A surface Hf atom (bonded to 6 O, and to O of the adsorbate; 1.1 Å below the adsorbate-free surface's top heavy atom) beside intact adsorbed H2O on hydroxylated (001) surface of monoclinic HfO2 with 7.6 bridging OH groups per nm² (surface coverage 0.95 nm⁻²) was studied in r2SCAN+rVV10, where its Hf-O bond length (min) equals 1.98 angstrom, its longest Hf-O bond distance equals 2.25 angstrom and its Hf–O bond length to the adsorbate equals 2.34 angstrom.